Compound & Symmetry & Case & Functional & Result & experimental value \\
\hline
YZrPSe & R3m & - & PET-MAD-S 1.6 (machine-learned potential) & lowest q = 0 optical phonon frequency ν$_{opt}$ (minus sign if imaginary) 144.9 1/cm & - \\
Tl$_2$SnCd$_2$Te$_4$ & C2/m & - & DFT-r2SCAN & lowest q = 0 optical phonon frequency ν$_{opt}$ (minus sign if imaginary) 22.16 1/cm & - \\
BaCuGe$_3$ & I4mm & - & rev-vdW-DF2 & lowest q = 0 optical phonon frequency ν$_{opt}$ (minus sign if imaginary) 86.29 1/cm & - \\
Be$_2$Zn$_2$STe$_3$ & Pm & - & PET-OMat-S (machine-learned potential) & lowest q = 0 optical phonon frequency ν$_{opt}$ (minus sign if imaginary) 50.67 1/cm & - \\
Hf$_3$ZrCN$_3$ & Pm$\bar{3}$m & +1.6% equibiaxial strain in (110) & DFT-PBEsol & lowest q = 0 optical phonon frequency ν$_{opt}$ (minus sign if imaginary) 144.2 1/cm & - \\
CaTiF6 & Fm-3m & - & r²SCAN+D3(BJ) & lowest q = 0 optical phonon frequency ν$_{opt}$ (minus sign if imaginary) -29.45 1/cm; ⟨ε$_∞$⟩ 2.054; directionally averaged long-wavelength refractive index 1.433; optical birefringence (extraordinary minus ordinary) 0.000 & - \\
Ra$_2$AuInO$_4$ & P4/mmm & +0.75% equibiaxial strain in (110) & DFT-PBEsol & lowest q = 0 optical phonon frequency ν$_{opt}$ (minus sign if imaginary) 54.34 1/cm & - \\
VNi$_2$Si$_3$ & P$\bar{4}$m2 & - & DFT-r2SCAN & lowest q = 0 optical phonon frequency ν$_{opt}$ (minus sign if imaginary) 174.2 1/cm & - \\
In2Ga2AsSb3 & Pmm2 & -1% biaxial strain in the (100) plane & DFT-PBEsol & lowest q = 0 optical phonon frequency ν$_{opt}$ (minus sign if imaginary) 36.32 1/cm & - \\
SrRh$_2$As$_2$ & I4/mmm & +3.6% [001] uniaxial strain, lateral dimensions fixed & DFT-PBEsol & lowest q = 0 optical phonon frequency ν$_{opt}$ (minus sign if imaginary) 87.88 1/cm & - \\
Rb$_4$H$_2$O$_2$BrCl & Pm & - & SevenNet-l3i5 (machine-learned potential) & lowest q = 0 optical phonon frequency ν$_{opt}$ (minus sign if imaginary) 34.42 1/cm & - \\
Mg$_3$Hg$_2$Se$_3$Te$_2$ & Cm & - & DFT-PBEsol & lowest q = 0 optical phonon frequency ν$_{opt}$ (minus sign if imaginary) 20.83 1/cm & - \\
AsTe2 & C2/m & on the lattice of SbTe2 & rVV10 & lowest q = 0 optical phonon frequency ν$_{opt}$ (minus sign if imaginary) -84.30 1/cm & - \\
pyrite-type GeN$_2$ & - & +1% equibiaxial strain in (001) & r²SCAN+D3(BJ) & lowest q = 0 optical phonon frequency ν$_{opt}$ (minus sign if imaginary) 222.7 1/cm; ⟨ε$_∞$⟩ 6.757; directionally averaged long-wavelength refractive index 2.599 & - \\
Ba$_2$Ca$_2$Au$_4$As$_3$P & Cm & under 2 GPa & PET-MAD-S 1.6 (machine-learned potential) & lowest q = 0 optical phonon frequency ν$_{opt}$ (minus sign if imaginary) 47.34 1/cm & - \\
Pt2Cu & I4/mmm & - & DFT-r2SCAN & lowest q = 0 optical phonon frequency ν$_{opt}$ (minus sign if imaginary) 93.53 1/cm; phonon-limited basal-plane resistivity at room temperature 9.966 μΩ-cm; phonon contribution to the c-axis resistivity at room temperature 11.93 μΩ-cm; EPC constant λ 0.387; electron MFP at room temperature 7.680 nm & - \\
V2WMo & Fm-3m & at 3 GPa & PET-MAD-S 1.6 (machine-learned potential) & lowest q = 0 optical phonon frequency ν$_{opt}$ (minus sign if imaginary) 181.3 1/cm & - \\
Ta$_5$VN$_6$ & P$\bar{6}$ & - & DFT-PBEsol & lowest q = 0 optical phonon frequency ν$_{opt}$ (minus sign if imaginary) 149.6 1/cm & - \\
BiGaF$_6$ & R$\bar{3}$ & -0.5% equibiaxial strain in (11$\bar{2}$0) & DFT-r2SCAN & lowest q = 0 optical phonon frequency ν$_{opt}$ (minus sign if imaginary) 105.9 1/cm & - \\
InGa$_3$AlSb$_5$ & R3m & (0001) in-plane biaxial strain of +2%, no out-of-plane cell relaxation & PET-OMat-S (machine-learned potential) & lowest q = 0 optical phonon frequency ν$_{opt}$ (minus sign if imaginary) 28.85 1/cm & - \\
In6AlAs6P & R3m & - & DFT-r2SCAN & lowest q = 0 optical phonon frequency ν$_{opt}$ (minus sign if imaginary) 27.01 1/cm; average lattice thermal conductivity at room temperature 16.56 W m-1 K-1; κ$_{lat}$ ⊥ c at room temperature 18.64 W m-1 K-1; mean phonon thermal conductivity κ$_{ph}$ at room temperature, excluding phonon-isotope scattering 16.58 W m-1 K-1 & - \\
Y$_3$Au$_2$Ga & P4/mmm & [100] axis strained uniaxially by +1.5% & DFT-r2SCAN & lowest q = 0 optical phonon frequency ν$_{opt}$ (minus sign if imaginary) 44.13 1/cm & - \\
rhombohedral Al$_4$C$_3$ & - & shear strain of +5.4% between the [0001] and [11$\bar{2}$0] directions & DFT-PBEsol & lowest q = 0 optical phonon frequency ν$_{opt}$ (minus sign if imaginary) 159.3 1/cm; ⟨ε$_∞$⟩ 8.168; directionally averaged long-wavelength refractive index 2.858 & unstrained Al4C3 (hexagonal, R-3m): refractive index = 2.7 (at 589 nm) \\
stannite Cu$_2$CdGeTe$_4$ & - & using the Cu$_2$ZnGeTe$_4$ cell parameters & PET-OMat-S+D3(BJ) (machine-learned potential) & lowest q = 0 optical phonon frequency ν$_{opt}$ (minus sign if imaginary) 17.77 1/cm & - \\